Computed values

amorphous HfO2 surface with an OH density of 6.7 nm⁻², reaction O-H* + ZnEt2 → O-ZnEt* + C2H6 (ZnEt2 = diethylzinc) at a full inhibitor layer of butanethiol (bound by BuSH + OH* → C4H9S* + H2O; 3.3 per nm²), 1.19 nm² cell, gas at 10 Pa / transition-state theory on optB88-vdW//r2SCAN+rVV10 (remark: not checked against measurements; one patch of a glass that a learned potential made; with estimated vibrations) / Arrhenius activation energy of the reaction from the adsorbed state (250 °C): 0.46 eV / log10 of the rate constant of the reaction from the adsorbed state in s⁻¹ (250 °C): 8.7 / log10 of the reverse rate constant in s⁻¹ (250 °C): -0.6 / log10 of the reaction probability per collision (250 °C): -3.0